Calculations on F substituting for O in delafossite CuInO2 (R-3m) (1 in 14) with PBE+D3(BJ) (remark: doubtful: it includes the strain energy of another functional's geometry) yield a ΔE_sub of 0.19 eV.

With rev-vdW-DF2, we obtain for Ti_Cr in FeCr2S4 (iron chromium sulfide) (I41/amd, tetragonal) (sublattice concentration 1/8) (remark: doubtful: it includes the strain energy of another functional's geometry) a ΔE_sub of -1.70 eV.